At the DFT-HSE06 level, Sc₆InGaAl₄N₁₂ (space group Cm) (remark: doubtful: it includes the strain energy of another functional's geometry) shows a Sc₃GaAl₂N₆–Sc₃InAl₂N₆ mixing energy (P3m1 endmembers as reference) of -3.397 meV per atom.